First-principles data

α-cristobalite SiO2(101) with a single-silanol density of 4.9 nm⁻², reaction Ge-O-H* + InMe3 → Ge-O-InMe2* + CH4 (next cycle's ligand exchange; following O-H* + GeCl4 → O-GeCl3* + HCl and then O-GeCl3* + H2O → O-GeCl2(OH)* + HCl and then O-GeCl2(OH)* + H2O → O-GeCl(OH)2* + HCl and then O-GeCl(OH)2* + H2O → O-Ge(OH)3* + HCl; the grafted Ge is bonded to one O of the surface), in-plane supercell area of 1.63 nm² | transition-state theory on HSE06-D3(BJ)//r2SCAN+rVV10 with a CCSD(T) cluster correction (remark: r2SCAN+rVV10 missed its lab check on barriers) | log10 of the rate constant of crossing the barrier in s⁻¹ (from the adsorbed state, 300 °C) 6.1 | log10 of the rate constant of crossing the barrier in s⁻¹ (from the adsorbed state, 400 °C) 7.1
clean Ge(001)-2x1, reaction InCl3(g) → InCl2* + Cl* (dissociative adsorption; the two halves go to neighbouring atoms of two dimers in one row) at whichever two nearby dimer atoms give the lowest path (bare Ge and bare Ge), A = 2.56 nm² per surface cell | transition-state theory on rev-vdW-DF2//r2SCAN+rVV10 (remark: r2SCAN+rVV10 missed its lab check on barriers; a lower path may exist; a state with two lone dangling bonds may have a lower, spin-polarized form; the saddle may be that of another motion) | log10 of the rate constant of crossing the barrier in s⁻¹ (from the adsorbed state, 300 °C) 9.9 | log10 of the rate constant of crossing the barrier in s⁻¹ (from the adsorbed state, 400 °C) 10.3 | log10 of the rate constant of crossing the barrier in s⁻¹ (from the adsorbed state, 500 °C) 10.7
(0001)-oriented beta-Si3N4 with surface concentrations of 6.0 NH2/nm2 and 6.0 NH/nm2, reaction N-Ta(NH2)2(NMe2)2* + NH3 → N-Ta(NH2)3(NMe2)* + HNMe2 (co-reactant's ligand exchange; following N-H* + Ta(NMe2)5 → N-Ta(NMe2)4* + HNMe2 and then N-Ta(NMe2)4* + NH3 → N-Ta(NH2)(NMe2)3* + HNMe2 and then N-Ta(NH2)(NMe2)3* + NH3 → N-Ta(NH2)2(NMe2)2* + HNMe2; the grafted Ta is bonded to one NH of the surface), in-plane supercell area of 1.50 nm² | transition-state theory on HSE06-D3(BJ)//r2SCAN+rVV10 (remark: r2SCAN+rVV10 missed its lab check on barriers) | log10 of the rate constant of crossing the barrier in s⁻¹ (from the adsorbed state, 300 °C) 4.4 | log10 of the rate constant of crossing the barrier in s⁻¹ (from the adsorbed state, 400 °C) 5.5
bare Si(001) slab with 2×1 surface periodicity, reaction H2O(g) → OH* + H* (dissociative adsorption) at facing atoms of two dimer rows (bare Si and bare Si), in-plane supercell area of 2.36 nm² | transition-state theory on HSE06-D3(BJ)//r2SCAN+rVV10 (remark: r2SCAN+rVV10 missed its lab check on barriers; a state with two lone dangling bonds may have a lower, spin-polarized form) | log10 of the rate constant of crossing the barrier in s⁻¹ (from the adsorbed state, 800 °C) 9.1 | log10 of the rate constant of crossing the barrier in s⁻¹ (from the adsorbed state, 1000 °C) 9.7
fluorinated monoclinic ZrO2(-111) surface at a F coverage of 18.0 nm⁻², ligand transfer F* + AlH(CH3)2 → H* + AlF(CH3)2, which hands H to a top Zr atom (originally bonded to 5 F and 3 O), surface area of 1.33 nm² per cell | transition-state theory on ωB97M-V//r2SCAN+rVV10 (remark: r2SCAN+rVV10 missed its lab check on barriers; a higher saddle may lie on the way; a lower path may exist; the products lie above the transition state; the saddle may be that of another motion; the starting site has a lower form; the surface is metastable, as it has a lower form) | log10 of the rate constant of crossing the barrier in s⁻¹ (from the adsorbed state, 150 °C) 2.8 | log10 of the rate constant of crossing the barrier in s⁻¹ (from the adsorbed state, 250 °C) 4.6 | log10 of the rate constant of crossing the barrier in s⁻¹ (from the adsorbed state, 350 °C) 5.9